According to PBEsol, S replacing N in hexagonal MoN in P63/mmc (1/16 substitution) has a density of states within about 0.4 eV of the Fermi level of 0.439 states/eV per atom.

At the LDA level, rhombohedral La2NP in R-3m (+1% biaxial strain in the (0001) plane ({111} of the parent cubic lattice)) (remark: doubtful) shows a density of states within about 0.4 eV of the Fermi level of 0.175 states/eV per atom.

At the RPBE level, an isolated sheet of WRe2S6 shows a formation energy of -0.4 eV per atom.

At the PBE level, a monoclinic IrPtSi2(010) slab in P21/m (5.4 Å thin film) shows a work function of 4.8 eV.

According to PW91, Ga replacing Si in orthorhombic SiGe in Cmc21 (12.5% Ga-doped, under +2.4% (10-10) epitaxial strain) has a calculated gap between filled and empty levels of 0.000 eV.

According to PBEsol, the (10-10) surface of wurtzite AlP in P63mc (6.7 Å film) has a mean distance to the nearest neighbour of 2.305 Å, a distance between the film's outermost nuclei of 4.881 Å and a shortest distance between two atoms of 2.265 Å.

At the PBEsol level, hexagonal MgIn2TiN4 in P-6m2 shows an elastic Debye temperature of 424.1 K.

At the MACE-MPA-0 (machine-learned potential) level, a neutral O vacancy (site 1 of 6) in HfZr3O8 in Amm2 (24-atom cell, from the pure elements) shows a formation energy of 6.0 eV.